{"compound": "Sr₂Pd₂Al(100) surface", "space_group": "Fdd2", "system": "d_slab = 10.2 Å", "method": "DFT-r2SCAN", "specific surface energy [J m⁻²]": 0.91}
{"compound": "Fe₄CoPd₂Ni", "space_group": "P4/mmm", "system": "neutral Vac_{Ni} defect, cell size N_atoms = 32", "method": "DFT-r2SCAN", "avg. 1NN radial relaxation around the defect (+ outward, − inward) [Å]": -0.011, "maximum displacement of a host atom from its unrelaxed position [Å]": 0.016}
{"compound": "GdFe2B2", "space_group": "I4/mmm", "system": "(101) surface, 6.7 Å film", "method": "DFT-PBEsol", "total magnetic moment per atom [μB/atom]": 1.95}
{"compound": "perovskite YTiO₃", "system": "N_{O} defect (4-fold site), 1/24 substitution", "method": "HSE12s", "theoretical maximum gap around the Fermi energy [eV]": 1.866, "theoretical energy gap between occupied and unoccupied states [eV]": 1.540, "total spin moment ms of the cell [Bohr magnetons]": 7, "largest local magnetic moment (spin contribution) [Bohr magnetons]": 0.754, "experimental value": "undoped YTiO3 (orthorhombic perovskite, Pnma): band gap = 1.0 eV (Mott gap)"}
{"compound": "Ag₃Te", "space_group": "Pm3̄m", "system": "Au_{Ag} defect, 1/24 substitution", "method": "DFT-PBEsol", "substitutional energy [eV]": 0.08}
{"compound": "Be₄CoAl", "space_group": "F4̄3m", "system": "Ni_{Co} defect, 1/8 substitution", "method": "DFT-PBEsol", "substitutional energy [eV]": 0.41}
{"compound": "Ni₂Se₃S", "system": "neutral Se_{Ni} defect (next to 2 S and 4 Se) in a sheet, 36-atom host supercell, chemical potentials taken from the elemental phases", "method": "rMS-RPBEl", "remark": "doubtful: it includes the strain energy of another functional's geometry", "E_form [eV]": 1.92}
{"compound": "Ru₃PtAl₄(112̄0) surface", "space_group": "R3̄m", "system": "d_slab = 6.3 Å", "method": "DFT-r2SCAN", "mean NN distance [Å]": 2.543, "separation of the film's two opposite outermost atomic planes [Å]": 4.298, "shortest interatomic contact [Å]": 2.515}
{"compound": "Fe₅CoPd₂Pt₂", "space_group": "Pmm2", "method": "DFT-r2SCAN", "average distance between Pd and its 12 nearest neighbours [Å]": 2.687}
{"compound": "Ti₃InO", "space_group": "Cmcm", "system": "neutral Vac_{In} defect, 30-atom host supercell, chemical potentials taken from the elemental phases", "method": "DFT-PBEsol", "E_form [eV]": 2.50}
{"compound": "zinc-blende BeS", "space_group": "F-43m", "system": "Bi substituting for Be, 12.5% Bi", "method": "DD-r²SCANH", "theoretical maximum gap around the Fermi energy [eV]": 1.109, "theoretical energy gap between occupied and unoccupied states [eV]": 0.000, "experimental value": "undoped BeS (F-43m): band gap = 5.5 eV"}
{"compound": "CaMg₈Y₃", "space_group": "P3m1", "system": "neutral Vac_{Y} defect (next to 3 Ca, 12 Mg and 1 Y), 36-atom host supercell, chemical potentials taken from the elemental phases", "method": "DFT-HSE06", "remark": "doubtful: it includes the strain energy of another functional's geometry", "E_form [eV]": 1.56}
{"compound": "Ba3TcO6", "space_group": "C2/m", "method": "DFT-PBEsol", "mean density of states in a window of roughly ±0.2 eV centred on EF [states/eV per atom]": 0.619}
{"compound": "BaMgAg", "space_group": "P4/nmm", "method": "DFT-PBEsol", "elastic stiffness coefficient c33 [GPa]": 28.34, "elastic stiffness coefficient c44 [GPa]": 11.51, "Hill-averaged Poisson ratio": 0.330, "aggregate compressional wave velocity VP [km/s]": 2.784, "polycrystalline shear wave velocity [km/s]": 1.403, "θD from the mean sound velocity [K]": 150.3}
{"compound": "TiIr₂RhAl₄(112̄0) surface", "space_group": "R3̄m", "system": "d_slab = 10.7 Å", "method": "DFT-HSE06", "remark": "not the ground state", "WF [eV]": 4.60}
{"compound": "Co₂VGe₂", "space_group": "I4/mmm", "method": "DFT-r2SCAN", "length of lattice vector a [Å]": 3.711, "c-axis length [Å]": 10.05, "density ρ [g/cm³]": 7.538, "mean NN distance [Å]": 2.390, "average distance between Ge and its 5 nearest neighbours [Å]": 2.297}